First-principles data

Task: estimate the HSE06 result for Pt substituting for Ge (Pt_Ge) in rutile GeO2 (space group P42/mnm) (charge +1, spin 1/2, about D2h symmetry, nucleus: Pt with 6 O at 1.91 to 1.95 Å, part of the defect and with the most spin) (remark: transition-metal guests' couplings missed their lab check; much of the isotropic part may be the PAW potential's error; the orbital term is left out, and may be large).
Answer: principal component of A(¹⁹⁵Pt) with the smallest absolute value -363 MHz, ¹⁹⁵Pt hyperfine A-tensor eigenvalue of intermediate magnitude -368 MHz, platinum-195 hyperfine interaction principal value of largest magnitude -974 MHz and core contribution to the ¹⁹⁵Pt Fermi-contact term (A1c) -934 MHz